Calculated properties

At the r2SCAN level, a neutral V_{La} center in La3Ni2B2N3 in I4/mmm, no. 139 (site 4e at 0 0 0.37, La-rich) shows a formation energy before geometry optimization of 4.83 eV and a ΔM_tot of 0.0 μB. According to r2SCAN, a neutral Rh vacancy in Mg2Rh5GaB2 in P4/mbm (site 8j at 0.07 0.22 0.5, Rh-rich) has a formation energy before geometry optimization of 2.50 eV and a ΔM_tot of 0.0 μB. According to r2SCAN, a neutral V_{Ga} center in Zr5GaSn3 in P6_3/mcm, no. 193 (Ga-rich) has a formation energy before geometry optimization of 1.76 eV and a ΔM_tot of 0.0 μB. According to r2SCAN, a neutral V_{Ni} center in Y3Ni13B2 in P6/mmm, no. 191 (site 4h at 1/3 2/3 0.32, Ni-rich) has a formation energy before geometry optimization of 1.28 eV and a ΔM_tot of 0.4 μB. At the r2SCAN+rVV10 level, a neutral V_{Zn} center in La6ZnSb2 in P-62m, no. 189 (Zn-rich) shows a formation energy before geometry optimization of 1.69 eV. At the r2SCAN level, a neutral V_{Ca} center in post-perovskite CaIrO3 (Ca-rich) shows a formation energy before geometry optimization of 7.18 eV and a ΔM_tot of 0.0 μB. According to r2SCAN, a neutral V_{K} center in KHo(CO3)2 in C2/c, no. 15 (K-rich) has a formation energy before geometry optimization of 5.68 eV. According to r2SCAN, a neutral V_{Ir} center in ThCr2Si2-type YIr2Si2 (Ir-rich) has a formation energy before geometry optimization of 2.81 eV and a ΔM_tot of 0.0 μB.